Computed values

* 4H-SiC [P63mc], P on Si's site next to a vacancy of Si, on the hexagonal site of Si and the quasi-cubic site of Si, net spin 2 μB at charge +1 and 3 μB at charge 0, in a metastable form at charge +1: HISS (remark: the same atoms are lower as another defect; may be a broken-symmetry spin state; the spin is unsure; such values missed their lab check) E(q = +1, R_eq of q = 0) − E(q = +1, R_eq of q = +1) 0.40 eV, mean number of phonons emitted (Huang–Rhys factor) on relaxing in charge state +1 from the charge 0 geometry 6.0, effective phonon frequency ħΩ for charge state +1 in the +1/0 configuration coordinate diagram 58 meV, E(q = 0, R_eq of q = +1) − E(q = 0, R_eq of q = 0) 0.32 eV, mean number of phonons emitted (Huang–Rhys factor) on relaxing in charge state 0 from the charge +1 geometry 5.1, effective phonon frequency ħΩ for charge state 0 in the +1/0 configuration coordinate diagram 54 meV
* sapphire (alumina), Mn_Al defect, net magnetization 3 μB (q = +1), 4 μB (q = 0): HSE06 (remark: such values missed their lab check) E(q = +1, R_eq of q = 0) − E(q = +1, R_eq of q = +1) 1.39 eV, mean number of phonons emitted (Huang–Rhys factor) on relaxing in charge state +1 from the charge 0 geometry 19, effective phonon frequency ħΩ for charge state +1 in the +1/0 configuration coordinate diagram 66 meV, E(q = 0, R_eq of q = +1) − E(q = 0, R_eq of q = 0) 1.53 eV, mean number of phonons emitted (Huang–Rhys factor) on relaxing in charge state 0 from the charge +1 geometry 21, effective phonon frequency ħΩ for charge state 0 in the +1/0 configuration coordinate diagram 65 meV
* Si (silicon), Ge_Si-Pt_Si pair, net magnetization 0 μB (q = +2), 1 μB (q = +1): r2SCAN (remark: the pair isn't bound at some charges; one charge would lose its carrier to a band; such values missed their lab check) E(q = +2, R_eq of q = +1) − E(q = +2, R_eq of q = +2) 0.10 eV, mean number of phonons emitted (Huang–Rhys factor) on relaxing in charge state +2 from the charge +1 geometry 6.7, effective phonon frequency ħΩ for charge state +2 in the +2/+1 configuration coordinate diagram 15 meV, E(q = +1, R_eq of q = +2) − E(q = +1, R_eq of q = +1) 0.03 eV, mean number of phonons emitted (Huang–Rhys factor) on relaxing in charge state +1 from the charge +2 geometry 2.3, effective phonon frequency ħΩ for charge state +1 in the +2/+1 configuration coordinate diagram 15 meV
* baddeleyite-type hafnium oxide, Ti_Hf-N_i pair, net spin moment: 0 μB for charge +1, 1 μB for charge 0, metastable defect configuration for charge +1: r2SCAN (remark: one charge is never the lowest (negative U); such values missed their lab check) E(q = +1, R_eq of q = 0) − E(q = +1, R_eq of q = +1) 1.02 eV, mean number of phonons emitted (Huang–Rhys factor) on relaxing in charge state +1 from the charge 0 geometry 24, effective phonon frequency ħΩ for charge state +1 in the +1/0 configuration coordinate diagram 35 meV, E(q = 0, R_eq of q = +1) − E(q = 0, R_eq of q = 0) 1.16 eV, mean number of phonons emitted (Huang–Rhys factor) on relaxing in charge state 0 from the charge +1 geometry 29, effective phonon frequency ħΩ for charge state 0 in the +1/0 configuration coordinate diagram 34 meV
* alpha-quartz silica, C_O-Li_i pair, net magnetization 0 μB (q = +3), 1 μB (q = +2): HISS (remark: the same atoms are lower as another defect; one charge is never the lowest (negative U); the pair isn't bound at some charges; an unsure charge correction; such values missed their lab check) E(q = +3, R_eq of q = +2) − E(q = +3, R_eq of q = +3) 1.54 eV, mean number of phonons emitted (Huang–Rhys factor) on relaxing in charge state +3 from the charge +2 geometry 22, effective phonon frequency ħΩ for charge state +3 in the +3/+2 configuration coordinate diagram 62 meV, E(q = +2, R_eq of q = +3) − E(q = +2, R_eq of q = +2) 1.58 eV, mean number of phonons emitted (Huang–Rhys factor) on relaxing in charge state +2 from the charge +3 geometry 22, effective phonon frequency ħΩ for charge state +2 in the +3/+2 configuration coordinate diagram 66 meV
* wurtzite AlN [P63mc], interstitial N, net spin 1 μB at charge +2 and 2 μB at charge +1: r2SCAN (remark: one charge would lose its carrier to a band; from an extrapolated curve; such values missed their lab check) E(q = +2, R_eq of q = +1) − E(q = +2, R_eq of q = +2) 0.72 eV, mean number of phonons emitted (Huang–Rhys factor) on relaxing in charge state +2 from the charge +1 geometry 16
* beta-gallium oxide, substitutional vanadium on the Ga site, Ga site surrounded by 4 O atoms averaging 1.84 Å away, m_tot(q = +2) = 0 μB, m_tot(q = +1) = 1 μB, q = +1 not in its ground-state configuration: HSE06 (remark: such values missed their lab check) E(q = +2, R_eq of q = +1) − E(q = +2, R_eq of q = +2) 1.27 eV, mean number of phonons emitted (Huang–Rhys factor) on relaxing in charge state +2 from the charge +1 geometry 25, effective phonon frequency ħΩ for charge state +2 in the +2/+1 configuration coordinate diagram 45 meV, E(q = +1, R_eq of q = +2) − E(q = +1, R_eq of q = +1) 1.33 eV, mean number of phonons emitted (Huang–Rhys factor) on relaxing in charge state +1 from the charge +2 geometry 26, effective phonon frequency ħΩ for charge state +1 in the +2/+1 configuration coordinate diagram 46 meV
* GaN (gallium nitride), S_N-v_N pair, net magnetization 0 μB (q = +2), 1 μB (q = +1): DD-r2SCAN (remark: the pair isn't bound at some charges; such values missed their lab check) E(q = +2, R_eq of q = +1) − E(q = +2, R_eq of q = +2) 0.79 eV, mean number of phonons emitted (Huang–Rhys factor) on relaxing in charge state +2 from the charge +1 geometry 30, effective phonon frequency ħΩ for charge state +2 in the +2/+1 configuration coordinate diagram 23 meV, E(q = +1, R_eq of q = +2) − E(q = +1, R_eq of q = +1) 0.75 eV, mean number of phonons emitted (Huang–Rhys factor) on relaxing in charge state +1 from the charge +2 geometry 28, effective phonon frequency ħΩ for charge state +1 in the +2/+1 configuration coordinate diagram 23 meV